DFT results

| compound | method | remark | reaction threshold energy from thermochemistry at 0 K [eV] |
|---|---|---|---|
| the gas-phase dissociative electron attachment e⁻ + TiF(OH)2 → TiF(OH) + OH⁻ | PBE0-D3(BJ)//ωB97X-D3(BJ) | not checked against measurements | 3.44 |
| ReF5⁻ + O dissociation channel of electron attachment to an isolated ReOF5 molecule | PBE0-D3(BJ)//ωB97X-D3(BJ) | not checked against measurements | 1.61 |